Computed values

compound; space group; system; theory; remark; isotropic hyperfine interaction with the ²⁹Si nucleus [MHz]; ²⁹Si dipolar hyperfine coupling T (A∥ = a_iso + 2T) [MHz]
diamond cubic Si; Fd-3m; interstitial Ti, charge +2, spin 1, about C3v symmetry, nucleus: Si with 4 Si at 2.35 to 2.42 Å and 1 Ti at 2.81 Å, 2.81 Å from the atom with the most spin, mean of 3 alike; DD-PBE0 on HSE06 geometries; the isotropic part lacks core polarization; -2.28; -5.24
4H-SiC; -; defect pair of a vacant C site and a vacant Si site, 4H polytype, charge 0, spin 1, on the hexagonal site of Si and the quasi-cubic site of C, about Cs symmetry, nucleus: Si with 4 C at 1.83 to 1.90 Å, 1.83 Å from the atom with the most spin; PBEsol on HSE06 geometries; "the ground state is unsure; the isotropic part lacks core polarization"; 7.77; -0.41